{"compound": "SnSSe", "space_group": "No. 9", "system": "-0.8% [010] uniaxial strain", "method": "r2SCAN", "E_strained − E_unstrained [meV/atom]": 0.078, "uniaxial stress σ (positive in tension) [GPa]": -0.052}
{"compound": "IrRuGeSi", "space_group": "No. 99", "method": "PBE", "heat of formation [eV per atom]": -0.30}